Simulation summary

| compound | space group | method | remark | E_mix (ref. TiNbN₂ and TiNbC₂, both P4/mmm) [meV per atom] |
|---|---|---|---|---|
| Ti₂Nb₂C₃N | I4/mmm, tetragonal | r2SCAN meta-GGA | doubtful: it includes the strain energy of another functional's geometry | -47.45 |